Simulation summary

Task: estimate the GGA-PBEsol result for SnMgCs2Te4 (I-42m, No. 121).
Answer: wavenumber of the lowest-lying optical phonon at the Brillouin zone centre (negative if imaginary) 40.13 1/cm, mean clamped-ion dielectric constant 6.636 and directionally averaged long-wavelength refractive index 2.576

Q: What does MACE-MPA-0 (machine-learned potential) give for Co2VTa3 (Fmm2, No. 42) ([001] axis strained uniaxially by +1%)?
A: The V/N is 15.0 A^3/atom.

Q: What does PET-OMat-S (machine-learned potential) give for β-tungsten monoboride (Cmcm, No. 63) ([010] axis strained uniaxially by -0.8%)?
A: The strain energy is 0.857 meV atom⁻¹ and the σ (uniaxial, tension positive) is -3.104 GPa.

Task: estimate the r²SCAN result for PdF3 (palladium(II) hexafluoropalladate(IV)) (R-3c, No. 167) (biaxially strained by +2.4% in the (10-10) plane).
Answer: theoretical bandgap 0.00 eV